Computed values

Cu3Cr4S8 (R3m)
functional: r²SCAN
remark: metallic, and in good metals electrons carry most of the heat
B/G: 2.26
longitudinal wave velocity: 5.67 km/s
transverse sound velocity: 2.99 km/s
mean acoustic wave velocity: 3.34 km/s
Debye temperature T_D: 387 K
lower limit of lattice thermal conductivity: 0.98 W/mK

CoPt3O6 (Cmmm)
functional: r2SCAN+U
B/G: 2.72
longitudinal wave velocity: 5.48 km/s
transverse sound velocity: 2.72 km/s
mean acoustic wave velocity: 3.05 km/s
Debye temperature T_D: 407 K
lower limit of lattice thermal conductivity: 1.2 W/mK